r2SCAN meta-GGA predicts that the europium zinc germanide EuZn2Ge2 [No. 129] has a highest spin moment in any atom-centred sphere of 6.84 Bohr magnetons. r2SCAN meta-GGA gives the Mn-Ru-Ir compound MnRu5Ir6 [No. 65] a highest spin moment in any atom-centred sphere of 3.56 Bohr magnetons. r2SCAN+U+rVV10 gives the cesium vanadium iodide Cs2VI6 [No. 166] a highest spin moment in any atom-centred sphere of 1.97 Bohr magnetons. r2SCAN meta-GGA predicts that CrZn6 [Fm-3m] has a highest spin moment in any atom-centred sphere of 2.84 Bohr magnetons. r2SCAN meta-GGA predicts that Li3NpSb2Se6 [No. 12] has a highest spin moment in any atom-centred sphere of 3.73 Bohr magnetons. r2SCAN+U gives the titanium tungsten oxide TiWO4 [No. 10] a highest spin moment in any atom-centred sphere of 0.86 Bohr magnetons. r2SCAN+U predicts that Co4B6O13 [No. 217] has a highest spin moment in any atom-centred sphere of 2.52 Bohr magnetons, a splitting between spin-up and spin-down bands averaged over the top 1 eV of filled states of 0.041 eV and an avg. spin splitting (CBM to CBM + 1 eV) of 0.022 eV. r2SCAN+rVV10 gives the potassium thallium silver chloride KTlAgCl6 [No. 5] a highest spin moment in any atom-centred sphere of 0.40 Bohr magnetons. r2SCAN+U+rVV10 predicts that the thallium calcium chromium chloride TlCaCrCl6 [No. 163] has a highest spin moment in any atom-centred sphere of 2.75 Bohr magnetons. r2SCAN+U gives CrP2O6 [No. 15] a highest spin moment in any atom-centred sphere of 3.16 Bohr magnetons. r2SCAN meta-GGA predicts that the Ti-Fe-Ga compound TiFeGa [No. 189] has a highest spin moment in any atom-centred sphere of 2.46 Bohr magnetons. r2SCAN meta-GGA gives LaMg2Co [Cmcm] a highest spin moment in any atom-centred sphere of 1.55 Bohr magnetons. r2SCAN meta-GGA gives the V-Pd-Bi compound VPd6Bi [No. 123] a highest spin moment in any atom-centred sphere of 1.90 Bohr magnetons. r2SCAN meta-GGA gives the Co-Ni-Ir compound CoNiIr4 [No. 36] a highest spin moment in any atom-centred sphere of 1.92 Bohr magnetons and an energy of the lowest competing magnetic order relative to the lowest altermagnetic order of -3.9 meV per magnetic atom. r2SCAN meta-GGA gives the Mg-Mn-Pd compound MgMnPd2 [No. 139] a highest spin moment in any atom-centred sphere of 4.18 Bohr magnetons. r2SCAN meta-GGA gives the Sc-Ti-Zn compound ScTi4Zn5 [No. 123] a highest spin moment in any atom-centred sphere of 0.68 Bohr magnetons. r2SCAN+U+rVV10 gives iron(III) vanadate [No. 2] a highest spin moment in any atom-centred sphere of 3.95 Bohr magnetons. r2SCAN meta-GGA predicts that the Sc-V-Ru compound ScVRu [No. 63] has a highest spin moment in any atom-centred sphere of 0.93 Bohr magnetons. r2SCAN+U predicts that the potassium yttrium copper oxide KYCu2O4 [No. 123] has a highest spin moment in any atom-centred sphere of 0.55 Bohr magnetons. r2SCAN meta-GGA gives the La-Co-Cu compound La2CoCu [No. 11] a highest spin moment in any atom-centred sphere of 1.27 Bohr magnetons. r2SCAN meta-GGA gives Fr2AmTe3O12 [No. 166] a highest spin moment in any atom-centred sphere of 4.57 Bohr magnetons. r2SCAN+U predicts that the zirconium vanadium fluoride ZrV2F8 [No. 12] has a highest spin moment in any atom-centred sphere of 2.25 Bohr magnetons. r2SCAN+rVV10 predicts that OsTe2Cl12 [No. 2] has a highest spin moment in any atom-centred sphere of 1.14 Bohr magnetons. r2SCAN+rVV10 gives the potassium iron plutonium selenide KFePuSe3 [No. 11] a highest spin moment in any atom-centred sphere of 4.73 Bohr magnetons. r2SCAN meta-GGA predicts that the Mg-Fe-Pd-Ga compound MgFePd4Ga2 [No. 123] has a highest spin moment in any atom-centred sphere of 3.29 Bohr magnetons. r2SCAN meta-GGA predicts that the V-Mn-Al compound VMnAl [No. 107] has a highest spin moment in any atom-centred sphere of 2.90 Bohr magnetons. r2SCAN meta-GGA gives the Zr-Fe-Pt compound Zr2FePt9 [No. 123] a highest spin moment in any atom-centred sphere of 3.68 Bohr magnetons. r2SCAN meta-GGA predicts that YCrC2 [P63/mmc] has a highest spin moment in any atom-centred sphere of 1.58 Bohr magnetons. r2SCAN meta-GGA gives the lithium iridium oxide Li3IrO4 [No. 12] a highest spin moment in any atom-centred sphere of 0.78 Bohr magnetons. r2SCAN meta-GGA predicts that the Cr-Cu-Ga compound CrCu5Ga2 [No. 123] has a highest spin moment in any atom-centred sphere of 3.33 Bohr magnetons. r2SCAN meta-GGA gives the sodium cerium uranium nitride Na3CeU2N6 [No. 12] a highest spin moment in any atom-centred sphere of 0.85 Bohr magnetons. r2SCAN+rVV10 gives Yb2Te5O13 [No. 2] a highest spin moment in any atom-centred sphere of 0.94 Bohr magnetons.